Simulation summary

Compound	Case	Theory	Highest occupied level of the slab (after the step, with any gaseous product gone, relative to vacuum) [eV]	Lowest unoccupied level of the slab (after the step, with any gaseous product gone, relative to vacuum) [eV]	Change in the cell's outward dipole (after the step, with any gaseous product gone, from the surface before the step) [e Å]
α-cristobalite SiO₂(101) surface with a coverage of 4.9 F/nm²	etch step (*O)2SiF2 + HF(g) + HF(g) → (*O)SiF3 + *OH + HF(g) (HF breaking the Si-O back bond, with a second HF as the proton's relay; once the site has reacted with 1 HF), 1.63 nm² cell	r²SCAN+rVV10	-9.11	-2.25	0.03